Simulation summary

Sn2TiS2SeTe3 (space group P1) / HSE06+D3(BJ) (remark: doubtful: it includes the strain energy of another functional's geometry) / energy of mixing from Ti3S2SeTe3 and Sn3S2SeTe3 in the R3 structure: 50.03 meV/atom